amorphous indium gallium zinc oxide with an atomic ratio of In:Ga:Zn = 4:2:3, O atom (bonded to 1 In and 3 Zn at 1.98 to 2.08 Å), pristine, quenched model 2
functional: HSE06 on r2SCAN geometries
remark: such values missed their lab check; a learned potential made the glass; the sign means little, as η is near 1
¹⁷O NMR quadrupolar coupling parameter C_Q: -2.40 MHz

aqueous Cl⁻, singlet
functional: B3LYP-D4/C-PCM with 12 explicit outer waters
mean number of hydrogen bonds accepted from the solute by outer-shell water molecules: 0.0
mean number of H-bonds accepted by the solute from the outer waters: 4

initially bare Mo(110), after adsorbing 14.3 S per nm², reaction H2S(g) → S(surface) + H2(g), 0.84 nm² cell
functional: r2SCAN+rVV10
remark: this method missed its lab check; a rebuilt layer, which a real surface needn't reach
integral reaction energy at this coverage, averaged from zero coverage: -1.85 eV

one Ir atom on free-standing monolayer 1H-WS2 with a vacancy of one W and all its six S neighbours, where it lands
functional: r2SCAN+rVV10
Bader charge of Ir: -0.82 e
Hirshfeld spin population of Ir, N↑ − N↓: 0.00 μB
total spin moment M_tot: 1 μB
shortest Ir-W distance: 2.48 Å

Zr2Al2O7 in the amorphous state, reaction Al-O + HF → Al-F + H-O of one molecule with one Al-O bond, at a 1.85 Å scissile bond chosen as representative, where the attacked aluminum has 6 O ligands and the leaving oxygen binds 2 Al and 1 Zr at 111° and 114° to the bond
functional: PBE0-D3(BJ) on r2SCAN+rVV10 geometries
remark: a learned potential made the glass; the molecule falls apart with no barrier; the attacked bond doesn't fully break
computed Γ–Γ gap of the periodic cell in the product configuration: 5.95 eV

InMe3 adsorbed on a free monolayer of WS2, adsorbed as the whole molecule, 0.72 per square nanometre
functional: RPBE-D3//r2SCAN+rVV10
remark: not checked against measurements
adsorption energy (negative if bound): -0.63 eV

gaseous SiClI2⁻, singlet, anion of: chlorodiiodosilyl radical
functional: ωB97X-D3(BJ)
d(Si–Cl): 2.164 Å
distance from the silicon centre to a ligand iodine atom: 2.579 Å
Cl–Si–I valence angle: 98 degrees
angle I-Si-I: 97 degrees

the gas-phase dissociation RuS → Ru + S
functional: CCSD(T)//ωB97X-D3(BJ)
remark: not checked against measurements; an atom's spin-orbit lowering may be too small
BDE(0 K): 3.99 eV